Simulation summary

IrCo2 in Immm, +4.5% biaxial strain in the (010) plane by DFT-PBE -> DOS within ~0.4 eV of E_F 1.552 states/eV per atom, largest local magnetic moment (spin contribution) 1.460 μ_B, E_strained − E_unstrained 47.32 meV/atom, average in-plane stress (tensile positive) 12.23 GPa
RbScF4 in P4/mbm by DFT (LDA) (remark: doubtful) -> CBM effective mass 2.61 mₑ
LuBaPI2 in P-6m2, under 6 GPa by hybrid DFT (HSE06) -> theoretical lowest direct band-gap energy E_dir 1.262 eV
YGa2Al3N6 in P3m1 by PET-OMat-S (machine-learned potential) -> minimum optical phonon frequency ω_min at the Γ point (imaginary modes negative) 48.80 1/cm